crystal & space group & case & functional & remark & result \\
\hline
Mg4ZnO5 & Immm & (001) surface, 22.4 Å film & DFT (PBEsol) & - & average distance from each atom to its closest neighbor 2.077 angstrom; z$_{max}$ − z$_{min}$ of the slab's atomic positions 20.81 angstrom; minimum interatomic distance 1.991 angstrom \\
CuCNSe & R3m, no. 160 & chlorine dopant on a selenium site, 1-in-8 replacement & DFT (PBEsol) & doubtful: the moment doesn't fit the electron count, so bands are partly filled on this k-mesh & total spin magnetic moment of the cell 0.555 μ_B; largest local magnetic moment (spin contribution) 0.041 μ_B \\